r²SCAN+rVV10 run on titanium tin platinum selenide (TiSnPt2Se8) (C2/m), neutral tin interstitial (Sn_i), 24 atoms/cell finished: largest host-atom relaxation distance = 2.358 Å